Calculated properties

At the HSE06+D3(BJ) level, SnTe2 (tin telluride) (space group R-3m) (on the lattice of TiTe2) shows a calculated E_gap of 0.00 eV.
According to HSE06, the Ba-Co-Ir-Cu compound BaCoIrCu (space group Cm) (remark: doubtful) has an E_mix (ref. BaIr2Cu and BaCo2Cu, both R3m) of -83.46 meV per atom.